Calculated properties

Si<sub>3</sub>Ge<sub>2</sub>Sn (No. 44), (100) surface, 8.1 Å film with H-terminated surfaces | HSE06 | IP: 4.89 eV